Simulation summary

Formula	Space group	Case	Theory	Remark	Result
VAl$_3$	I4/mmm	chemical (antisite) disorder, D0_22 structure, long-range order parameter S = 0.75 (S = 1 fully ordered, S = 0 random), ferromagnetic initial moments, static lattice, direction-averaged	PBEsol + Kubo-Greenwood	not checked against measurements; unreliable and perhaps mostly an artifact, as the method gives even the perfect crystal a sizable resistivity; the host has few or slow carriers, so it may be off severalfold	residual resistivity of one spin channel alone (spin parallel to the starting moments) 500 μΩ cm; residual resistivity of one spin channel alone (spin antiparallel to the starting moments) 500 μΩ cm
one Cl atom on free-standing monolayer h-BN with a tetravacancy centred on a missing N (the N and its three neighbours) whose 6 edge atoms are O	-	permeation TS	RPBE-D3(0) on r²SCAN+rVV10 geometries	-	net spin moment 1 μB